DFT results

[r²SCAN] tetragonal DyCu2Ga2 in #139: bulk modulus = 105 GPa
[r²SCAN] ZrTiC in Imma: bulk modulus = 137 GPa
[r²SCAN] double perovskite Ca2InOsO6: bulk modulus = 166 GPa
[r²SCAN+rVV10] rhombohedral K4CdCl6 in #167: bulk modulus = 22 GPa
[r²SCAN] monoclinic YP5 in #11: bulk modulus = 70 GPa
[r²SCAN] rhombohedral Hf4C3 in #166: bulk modulus = 183 GPa
[r²SCAN] rhombohedral NbW8 in #148: bulk modulus = 302 GPa
[r²SCAN] tetragonal Nb3Mo5 in #123: bulk modulus = 237 GPa
[r²SCAN] hexagonal Mg2PtGe in #194: bulk modulus = 99 GPa
[r²SCAN] Ti2ReIn in P4/mmm: bulk modulus = 155 GPa
[r²SCAN] Ta2Ru3Sn2 in R3m: bulk modulus = 215 GPa
[GGA-PBEsol] tetragonal TbZrSb in #139: bulk modulus = 89 GPa